formula	case	theory	remark	result
a free-standing (001) film of 6 cation layers cut from polar orthorhombic (Pca21) Hf0.5Zr0.5O2	polar axis c, Hf and Zr in alternate planes, 1×2 cell, with 2 × (OH⁻ added on the positive face and H⁺ added on the negative face), doped with 1 Ca for Hf and 1 O vacancy per 53 Å² cell, dopants in the middle layers	r2SCAN on r2SCAN+rVV10 geometries	not checked against measurements; includes a rearrangement of a face	doping energy per Ca atom, rock-salt CaO source and m-HfO$_2$ sink -0.030 eV per Ca
freestanding ZnO thin film with (10$\bar{1}$0) orientation and 6 cation layers derived from the wurtzite structure (P63mc)	2×1 cell, bare, doped with 1 Ca for Zn per 34 Å² cell, dopants in the middle layers	PBEsol on r2SCAN+rVV10 geometries	not checked against measurements	solution energy (taking up rock-salt CaO and giving off wurtzite ZnO) 0.457 eV per Ca; abs. change in face-to-face E$_{vac}$ offset (doped vs. undoped) 0.14 eV